{"compound": "Br-Si(100)(2×1) with one Si-Br bond on each dimer atom", "system": "one impact of a neutral 5 eV Cl atom, normal incidence aimed 0.93 Å from Br and 0.70 Å from Si, the first 2.1 Å above the top and the second at the top, slab at 0 K, host's highest atom as depth zero with negative values above it", "method": "r2SCAN molecular dynamics", "remark": "one trajectory, not a mean", "E_kin,slab(t = 1.3 fs) [eV]": 0.00, "E_kin,slab(t = 13 fs) [eV]": 0.00, "E_kin,slab(t = 24.7 fs) [eV]": 0.01, "E_kin,slab(t = 36.6 fs) [eV]": 0.05, "E_kin,slab(t = 47.3 fs) [eV]": 0.73, "E_kin,slab(t = 56.3 fs) [eV]": 2.02}